In3AuSr (I4mm, no. 107)
functional: r²SCAN
unscreened Drude plasma frequency ħω_p: 5.69 eV
lowest bare plasma energy over all polarisations: 5.50 eV
energy of the lowest plasmon mode: 11.00 eV
−ε1/ε2 at 633 nm: 0.33
solar absorptance at zero transmittance: 37 %
VLT (10 nm film): 24 %

AuNi6La12 (Im-3, no. 204)
functional: r²SCAN
unscreened Drude plasma frequency ħω_p: 2.08 eV
energy of the lowest plasmon mode: 10.58 eV
−ε1/ε2 at 633 nm: 0.49
solar absorptance at zero transmittance: 36 %
VLT (10 nm film): 27 %
interband ε2 averaged over 800–2500 nm: 54

Sr3Ni2In3 (C2/m)
functional: r²SCAN
unscreened Drude plasma frequency ħω_p: 3.87 eV
lowest bare plasma energy over all polarisations: 2.89 eV
energy of the lowest plasmon mode: 10.59 eV
−ε1/ε2 at 633 nm: 0.37
solar absorptance at zero transmittance: 38 %
VLT (10 nm film): 37 %

Ni9HfGe2 (P4/mmm, no. 123)
functional: r²SCAN
unscreened Drude plasma frequency ħω_p: 2.13 eV
lowest bare plasma energy over all polarisations: 2.06 eV
energy of the lowest plasmon mode: 17.81 eV
−ε1/ε2 at 633 nm: 0.42
solar absorptance at zero transmittance: 38 %
VLT (10 nm film): 21 %